Q: What does HSE06 hybrid DFT give for NaAlTe2 (Pmc21)?
A: The calculated direct gap E_g^dir is 1.97 eV and the calculated fundamental gap including spin–orbit effects is 1.95 eV.

Task: estimate the r2SCAN+rVV10 result for SnTe (R-3m).
Answer: enthalpy of formation -0.3 eV/atom
In the lab, SnTe (cubic, Fm-3m) shows a formation enthalpy of -61 kJ/mol, or -0.316 eV/atom.

Task: estimate the r2SCAN+rVV10 result for Mo4N3 (Imm2).
Answer: V/N 11 A^3/atom

Task: estimate the r2SCAN meta-GGA result for the (01-15) Mg2HfZrO6 surface (R3).
Answer: surface formation energy 1.3 J/m^2

Task: estimate the r2SCAN+rVV10 result for Y2TaTe5 (P-1).
Answer: V/N 32 A^3/atom

Task: estimate the r2SCAN meta-GGA result for La4Ni2Ru (I-42d).
Answer: density 7.29 g cm⁻³, energy relative to competing phases 43 meV atom⁻¹, E_coh 4.72 eV/atom and density of states at the Fermi level 0.30 per eV per atom

Q: What does r2SCAN+DMFT at 600 K with a fixed double counting, paramagnetic give for HfTi3N (Pmn21)?
A: The DMFT-calculated electronic gap of the paramagnet is 0.0 eV, the effective mass enhancement from dynamical mean-field theory is 1.13, the DMFT Sommerfeld coefficient C_el/T per formula unit is 8.1 mJ/(mol K²), the largest single-axis instantaneous local moment from dynamical mean-field theory is 1.58 μB and the largest PM-state long-lived site magnetic moment along one axis calculated with DMFT is 0.10 μB.

Q: What does r2SCAN meta-GGA give for BaCu8Te6S (Pm-3)?
A: The net magnetic moment μ is 0.0 Bohr magnetons per atom.

Task: estimate the r2SCAN+rVV10 result for Al2TiTe5 (P3m1).
Answer: enthalpy of formation -0.6 eV/atom

Task: estimate the r2SCAN meta-GGA result for LaCmAu2 (P63/mmc) (remark: the magnetic order is undecided).
Answer: max. atomic moment 6.90 μB, magnetization 0.00 T, magnitude of the spin polarisation P at the Fermi energy 0.00 % and ferromagnetic stabilization energy relative to the lowest competing magnetic order -3 meV per magnetic atom

Q: What does r2SCAN+rVV10 give for Ba6Ca3SiSb2N2 (P-3m1) (remark: the magnetic order is undecided)?
A: The net magnetic moment μ is 0.1 Bohr magnetons per atom.

Q: What does r2SCAN+rVV10 give for the (100) NaLiHgGe surface (P-1)?
A: The surface formation energy is 0.4 J/m^2.

Q: What does r2SCAN meta-GGA give for Sc6Mn3Ni7Ga2 (C2/m) (remark: the magnetic order is undecided)?
A: The max. atomic moment is 3.11 μB, the magnetization is 0.00 T, the magnitude of the spin polarisation P at the Fermi energy is 0.00 % and the ferromagnetic stabilization energy relative to the lowest competing magnetic order is -166 meV per magnetic atom.

Q: What does r2SCANh give for TiTa2O7 (C2/m)?
A: The calculated energy gap is 2.9 eV.

Q: What does r2SCAN meta-GGA give for PdZrO3 (P-1)?
A: The V/N is 14 A^3/atom.

Task: estimate the r2SCAN meta-GGA result for Rh2PdSi3 (Pnma).
Answer: net magnetic moment μ 0.0 Bohr magnetons per atom